First-principles data

[HSE06] Pd6SiC2 (space group P-6), on the lattice of Ti6SiC2: theoretical E_gap = 0.00 eV
[HSE12s] antiperovskite Ca3SnO (remark: doubtful): theoretical E_gap = 0.40 eV
[r²SCAN] CaIrCoSi2 (space group F222), F222 order: theoretical E_gap = 0.00 eV
[r²SCAN] Nb2Co2In (space group P4/mbm), +1.5% uniaxial strain along [100]: theoretical E_gap = 0.00 eV
[HSE06] BaLiBi (space group P6_3/mmc), under +1.8% shear between [0001] and [1-100]: theoretical E_gap = 1.12 eV
[HSE06] Ga2Al3AsSb4 (space group Cm), +2% uniaxial strain along [010]: theoretical E_gap = 1.05 eV
[PBEsol] TiNb4 (space group C2/m), +0.8% uniaxial deformation along [100]: theoretical E_gap = 0.00 eV
[GW (G₀W₀@r2SCAN)] C4H5NO4S (space group P-1), under biaxial strain of +2% in the (100) plane, other dimensions fixed: theoretical E_gap = 6.72 eV